First-principles data

Al(N(CH3)2)2(EtCp) adsorbed on Al/Ir-terminated IrAl(110) was studied in rev-vdW-DF2, where its r(Al–C) within the adsorbate equals 2.18 angstrom, its max. Al-N bond length (adsorbate) equals 1.95 angstrom and its max. C-N bond length (adsorbate) equals 1.48 angstrom.